| formula | case | theory | remark | result |
|---|---|---|---|---|
| the gas-phase reaction SiH3(NsBu2) → SiH2(NsBu2) + H | - | r2SCAN-D4//PBE0-D3(BJ) | - | bond dissociation enthalpy at 298 K 350.8 kJ mol⁻¹ |
| aqueous H2O2 etch step on an oxidized Zr nitride surface (cluster Zr(OH)3-NHZr(OH)3, Zr-N bond broken, O-O bond kept) | 3 additional explicit water molecules, 1 M etchant, pathway in which the metal first binds the incoming group | ωB97M-V/SMD//B3LYP-D4 | this method missed its lab check; the metal has fewer neighbors than in many solids, so may react far more easily than its film; the metal may hold too few waters; ωB97M-V's barriers on metals are below measured ones; forms with a further bridge, which can be much lower, were left out | gas-phase electronic contribution to the activation free energy at 25 °C 1.2 kJ mol⁻¹; implicit solvation contribution to the free energy barrier at 25 °C 48.6 kJ mol⁻¹; zero-point energy contribution to the Gibbs free energy of activation at 25 °C -1.6 kJ mol⁻¹; thermal enthalpy term in the activation free energy at 25 °C -8.5 kJ mol⁻¹; −TΔS‡ at 25 °C 17.0 kJ mol⁻¹ |
| a 4-atom Au cluster on bare cubic TaN(100), distorted | unreacted with the surface | RPBE | the same calculation in r2SCAN+rVV10 missed its lab check; the thin slab's layers came apart, and that gain counts as binding; a larger cell may hold a lower, longer shape; a soft, vacancy-free slab, unlike the real crystal | energy of the heaped or upright form less the flat-lying form -0.28 eV |
| amorphous phase of In-Ga-Zn-O with 2:3:1 cation stoichiometry | Ga atom (neighbours O at 1.80, 1.83 and 1.86 Å; H at 1.65 Å; nearest metal Ga at 2.89 Å; 1.61 Å from the defect) at an O vacancy holding one H (charge -1; as H on metal; the missing O was bonded to 1 In and 2 Ga; nearest metals Ga at 1.6 Å, Ga at 2.2 Å, In at 2.5 Å, Ga at 2.7 Å and Ga at 3.5 Å) | LAK ΔSCF on r2SCAN geometries | not checked against measurements; a learned potential made the glass; it may ionize in a larger cell; metals trap two of the electrons, and in HSE06 such forms are almost never as stable as charge +1; without the cell's charged background, about 0.2 eV higher per unit of positive charge | Ga 2p core-level shift (CLS) from the mean Ga binding energy in the pristine film -0.05 eV |